HfTi3O8 in Cm by GGA-PBEsol -> volume 12.6 Å³/atom
HfGe3O8 in Cmmm by r²SCAN -> volume 10.1 Å³/atom